DFT results

With r2SCAN+rVV10 with HSE06 band edges, we obtain for PdSe2 monolayer contacted by Bi (0001) (remark: this method failed a lab check: a barrier's change between two contacts, against spectra) an n-type barrier height of 0.727 eV and a p-type barrier height of 1.518 eV.

Calculations on the Rh2Sn/InGaP2 (110) metal-semiconductor junction with r2SCAN with HSE06 band edges (remark: this method failed its lab check) yield an n-type barrier height of 0.89 eV and a p-type barrier height of 0.85 eV.

With r2SCAN with HSE06 band edges, we obtain for Er5Ga3 on GaP(001) (remark: this method failed its lab check; 4f levels left out) an n-type barrier height of 0.73 eV and a p-type barrier height of 1.50 eV.

Calculations on the PdCu/c-BN (001) metal-semiconductor junction with r2SCAN with HSE06 band edges (remark: this method failed its lab check) yield an n-type barrier height of 3.50 eV and a p-type barrier height of 2.28 eV.

Calculations on the Pd3Sn/4H-SiC (000-1) metal-semiconductor junction with r2SCAN with HSE06 band edges (remark: this method failed its lab check) yield an n-type barrier height of 1.23 eV and a p-type barrier height of 1.90 eV.

With r2SCAN+rVV10 with HSE06 band edges, we obtain for WSi2N4 monolayer contacted by Al (111) (remark: this method failed a lab check: a barrier's change between two contacts, against spectra) an n-type barrier height of 0.80 eV and a p-type barrier height of 1.895 eV.

Calculations on the MoS2 monolayer–amorphous Zr0.6Al0.4O1.8 interface with r2SCAN with hybrid band edges (remark: a learned potential made the glass; this method failed its lab check) yield a conduction-edge offset (Zr0.6Al0.4O1.8 relative to MoS2) of 2.16 eV and a valence-edge offset (hole barrier) of 1.831 eV.

With r2SCAN with HSE06 band edges, we obtain for the MoNi4/AlN (10-10) metal-semiconductor junction (remark: this method failed its lab check) an n-type barrier height of 3.06 eV and a p-type barrier height of 2.55 eV.

With r2SCAN+rVV10 with HSE06 band edges, we obtain for Pd (001)/Si-terminated La2SiO5 (010) an n-type barrier height of 2.92 eV.

Calculations on the Ca/BeTe (110) metal-semiconductor junction with r2SCAN with HSE06 band edges (remark: this method failed a lab check: a barrier's change between two contacts on one III–V crystal; this method failed a lab check: a barrier's change between two nitrides or other such compounds on Si or Ge) yield an n-type barrier height of 0.45 eV and a p-type barrier height of 1.96 eV.

Calculations on Ir (001)/diamond-structured C (110) with r2SCAN+rVV10 with HSE06 band edges yield an n-type barrier height of 4.04 eV.

Calculations on the Mo2C/AlGaN2 (000-1) metal-semiconductor junction with r2SCAN with HSE06 band edges (remark: this method failed its lab check) yield an n-type barrier height of 2.15 eV and a p-type barrier height of 2.03 eV.